First-principles data

r2SCAN predicts that La/H co-substituted polar orthorhombic ZrO2, La at 3.12% of the cation sublattice and H at 1.56% of the anion sublattice (zero stress, single Zr31LaO63H SQS, homogeneous polarization switching via the tetragonal phase) (remark: the same calculation in r2SCAN+rVV10 missed its lab check; real films switch at far lower fields) has a forward intrinsic coercive field (maximum-slope estimate from the switching path) of 9.7 MV/cm and an intrinsic switching field from the maximum slope of the energy path, backward of 8.7 MV/cm.